Computed values

crystal & system & method & remark & ¹¹⁵In NQCC (C_Q) [MHz] \\
\hline
amorphous InGaZnO$_4$ & In atom (bonded to 6 O; 3.47 Å from the defect) at interstitial H (charge -1; as H on metal; nearest metals Zn at 1.7 Å, In at 2.1 Å, Zn at 2.9 Å, Ga at 3.0 Å and In at 3.2 Å) & LAK on r2SCAN geometries & such values missed their lab check, which had only other elements; a learned potential made the glass; usually not the lowest form at this charge; includes a lasting rearrangement of the glass & -123 \\